Computed values

N vacancy near the interface of SiO<sub>2</sub> on Si<sub>3</sub>N<sub>4</sub>, at a depth of 6.2 Å in amorphous Si<sub>3</sub>N<sub>4</sub> from interface 2, 3-fold coordinated by Si; TASK (remark: one site in one model; the glass itself may hold the carrier; not converged with the cell's size; the same calculation in HSE06 missed its lab check); -3/-4 CTL referenced to the VBM of amorphous Si<sub>3</sub>N<sub>4</sub>: 4.03 eV